We ran GGA-PBEsol on (Ti, C)-codoped zb-Al0.75Sc0.25N (Ti on 8.33% of cation sites, C on 8.33% of anion sites) (zero pressure, one Al32Sc12Ti4C4N44 SQS) (remark: not checked against measurements) and found that its cell length a is 4.525 Å.

We ran DFT-LDA on the 8-formula-unit BaZrO3 perovskite supercell with 1 Zn substituted for Zr and 2 La for Ba (most stable configuration found, fully relaxed, P1 symmetry, pseudocubic a ≤ b ≤ c) (remark: not checked against measurements) and found that its a-axis length is 4.095 Å, its b is 4.110 Å, its cell parameter along the c axis is 4.114 Å, its V_f.u. is 69.24 Å³, its average M–X–M angle between connected octahedra is 161.7 degrees and its maximum deviation of the cell angles from 90° is 0.1 degrees.

We ran GGA-PBEsol on zinc and tin co-doped zinc blende AlN, 25 at.% Zn and 25 at.% Sn on the cation sublattice (zero pressure, one Al24Zn12Sn12N48 SQS) (remark: not checked against measurements) and found that its cell length a is 4.562 Å.

When rock salt ZnO with Na on 4.17% of the cation sites and compensating vacancies on 2.08% of the O sites (stress-free, one quasi-random Zn46Na2O47 cell) is calculated with DFT-LDA (remark: not checked against measurements), the cell length a is 4.221 Å.

We ran GGA-PBEsol on polar orthorhombic (Pca21) HfO2 with Li on 6.25% of the cation sites and compensating vacancies on 4.69% of the O sites (stress-free, one quasi-random Hf30Li2O61 cell) (remark: not checked against measurements) and found that its cell length a is 5.192 Å, its lattice parameter b is 5.027 Å and its unit-cell edge c is 5.073 Å.

We ran HSE on Al- and P-codoped o-Hf0.5Zr0.5O2 (Pca2₁), Al at 3.12% and P at 3.12% of the cation sublattice (zero pressure, one Hf15Zr15AlPO64 SQS) (remark: not checked against measurements) and found that its cell length a is 5.291 Å, its lattice parameter b is 5.045 Å and its unit-cell edge c is 5.064 Å.

When Zn/W co-substituted GaN in the layered hexagonal phase, kept flat, with cation-site fractions of 12.5% and 4.17%, respectively (zero pressure, one Ga40Zn6W2N48 SQS) is calculated with GGA-PBEsol (remark: not checked against measurements), the cell length a is 3.319 Å and the unit-cell edge c is 4.750 Å.

We ran DFT-LDA on layered hexagonal (held flat) AlN with Mg on 6.25% of the cation sites and Mo on 2.08% of the cation sites (stress-free, one quasi-random Al44Mg3MoN48 cell) (remark: not checked against measurements) and found that its cell length a is 3.295 Å and its unit-cell edge c is 4.126 Å.

We ran r²SCAN+rVV10 on the 8-formula-unit BaZrO3 perovskite supercell with 4 Hf substituted for Zr (single SQS realization in space group P42/mmc, no external stress, a ≤ b ≤ c in the pseudocubic frame) (remark: not checked against measurements) and found that its a-axis length is 4.180 Å, its b is 4.180 Å, its cell parameter along the c axis is 4.180 Å, its V_f.u. is 73.02 Å³ and its average M–X–M angle between connected octahedra is 180.0 degrees.

When rock salt AlN with Sr on 8.33% of the cation sites and Ti on 8.33% of the cation sites (stress-free, one quasi-random Al40Sr4Ti4N48 cell) is calculated with GGA-PBEsol (remark: not checked against measurements), the cell length a is 4.191 Å.

We ran GGA-PBEsol on zinc blende ZnO with Ce on 2.08% of the cation sites and compensating vacancies on 2.08% of the cation sites (stress-free, one quasi-random Zn46CeO48 cell) (remark: not checked against measurements) and found that its cell length a is 4.549 Å.

When rutile TiO2 with 2 Y for Ti and 1 O vacancy in 8 formula units (lowest arrangement found, (110) film clamped to the lattice of IrO2, space group Cm, the ideal rutile cell's axes a ≤ b) is calculated with r²SCAN+rVV10 (remark: not checked against measurements; the rutile cell may be better seen as another phase, as it has trigonal-prismatic sites; the rutile cell is partly reconstructed; for one orientation of the dopants; the film keeps a shear from its dopants' order), the a-axis length is 4.529 Å, the b is 4.820 Å and the cell parameter along the c axis is 3.167 Å.

We ran GGA-PBEsol on the 8-formula-unit CaTiO3 perovskite supercell with 1 C substituted for Ti (stress-free, space group P1, pseudocubic axes a ≤ b ≤ c) (remark: not checked against measurements) and found that its a-axis length is 3.799 Å, its b is 3.815 Å, its cell parameter along the c axis is 3.829 Å, its V_f.u. is 55.46 Å³, its average M–X–M angle between connected octahedra is 151.7 degrees and its maximum deviation of the cell angles from 90° is 1.8 degrees.

We ran RPBE on SiO2 (P41212, No. 92) (α-cristobalite structure) and found that its cell length a is 5.134 Å and its unit-cell edge length c is 7.180 Å.

We ran DFT-LDA on a rutile cell of 16 TiO2 formula units with substitution of 1 In for Ti and 1 Cl for O (lowest-energy configuration found, relaxed to zero stress, space group Cm, parent rutile axes with a ≤ b) (remark: not checked against measurements; the rutile cell can't hold a distortion that may lower it) and found that its a-axis length is 4.590 Å, its b is 4.635 Å, its cell parameter along the c axis is 2.954 Å, its V_f.u. is 31.41 Å³ and its maximum deviation of the cell angles from 90° is 1.7 degrees.

When P-doped anatase TiO2 (4 P on Ti sites and 1 Ti vacancy per 12 formula units) (energetically preferred among sampled configurations, mechanically free, P1 structure, axes a ≤ b of the anatase parent cell) is calculated with r²SCAN+rVV10 (remark: not checked against measurements; the anatase cell is partly reconstructed), the a-axis length is 3.503 Å, the b is 3.763 Å, the cell parameter along the c axis is 10.321 Å, the V_f.u. is 33.94 Å³ and the maximum deviation of the cell angles from 90° is 2.7 degrees.

When La- and Ta-codoped o-Hf0.5Zr0.5O2 (Pca2₁), La at 6.25% and Ta at 6.25% of the cation sublattice ((001) thin film under +2% biaxial strain, one quasirandom Hf14Zr14La2Ta2O64 supercell) is calculated with DFT-LDA (remark: not checked against measurements), the cell length a is 5.320 Å, the lattice parameter b is 5.135 Å and the unit-cell edge c is 4.982 Å.

When layered hexagonal (held flat) AlN with Sr on 12.5% of the cation sites and Ge on 12.5% of the cation sites (stress-free, one quasi-random Al36Sr6Ge6N48 cell) is calculated with DFT-LDA (remark: not checked against measurements), the cell length a is 3.397 Å and the unit-cell edge c is 4.294 Å.

When rock salt ZnO with Li on 4.17% of the cation sites and Al on 4.17% of the cation sites (stress-free, one quasi-random Zn44Li2Al2O48 cell) is calculated with DFT-LDA (remark: not checked against measurements), the cell length a is 4.198 Å.

When Hf-doped layered hexagonal Al0.75Sc0.25N with charge-compensating cation vacancies (Hf on 6.25%, vacancies on 2.08% of cation sites), layers held flat (on a wurtzite-phase (0001) template at +2% epitaxial strain, single quasirandom Al32Sc12Hf3N48 supercell) is calculated with r²SCAN (remark: not checked against measurements), the cell length a is 3.342 Å and the unit-cell edge c is 4.416 Å.

When Zn/Si co-doped rocksalt Al0.67Sc0.33N with 8.33% Zn and 8.33% Si on the cation sites (zero pressure, one Al24Sc16Si4Zn4N48 SQS) is calculated with DFT-LDA (remark: not checked against measurements), the cell length a is 4.184 Å.

When layered hexagonal (held flat) AlN with Ga on 4.17% of the cation sites and Gd on 4.17% of the cation sites (stress-free, one quasi-random Al44Ga2Gd2N48 cell) is calculated with DFT-LDA (remark: not checked against measurements), the cell length a is 3.310 Å and the unit-cell edge c is 4.181 Å.

When layered hexagonal (held flat) AlN with Mg on 25% of the cation sites and Sn on 25% of the cation sites (stress-free, one quasi-random Al24Mg12Sn12N48 cell) is calculated with r²SCAN+rVV10 (remark: not checked against measurements), the cell length a is 3.459 Å and the unit-cell edge c is 4.389 Å.

When anatase TiO2:Er,F (1 Er replacing Ti, 1 F replacing O, 16-formula-unit cell) (most favorable arrangement found, cell and ions relaxed, space group Pm, axes referred to ideal anatase, a ≤ b) is calculated with GGA-PBEsol (remark: not checked against measurements), the a-axis length is 3.776 Å, the b is 3.796 Å, the cell parameter along the c axis is 9.757 Å, the V_f.u. is 34.96 Å³ and the maximum deviation of the cell angles from 90° is 0.1 degrees.

When wurtzite ZnO doped with Zr (4.17% of cation sites), charge-compensated by cation vacancies (4.17% of cation sites) (zero pressure, one Zn44Zr2O48 SQS) is calculated with r²SCAN (remark: not checked against measurements), the cell length a is 3.257 Å and the unit-cell edge c is 5.162 Å.

We ran GGA-PBEsol on zinc blende Zn0.67Mg0.33O with S on 2.08% of the anion sites (zero pressure, one Zn32Mg16O47S SQS) (remark: not checked against measurements) and found that its cell length a is 4.569 Å.

When zinc blende BeO doped with 25% Mg on the cation sites (zero pressure, one Be36Mg12O48 SQS) is calculated with DFT-LDA (remark: not checked against measurements), the cell length a is 3.952 Å.

We ran GGA-PBEsol on Zn/Sn co-doped rocksalt GaN with 12.5% Zn and 12.5% Sn on the cation sites (zero pressure, one Ga36Zn6Sn6N48 SQS) (remark: not checked against measurements) and found that its cell length a is 4.291 Å.

When Ca/Sn co-substituted AlN in the layered hexagonal phase, kept flat, with cation-site fractions of 8.33% and 8.33%, respectively (zero pressure, one Al40Ca4Sn4N48 SQS) is calculated with GGA-PBEsol (remark: not checked against measurements), the cell length a is 3.388 Å and the unit-cell edge c is 4.293 Å.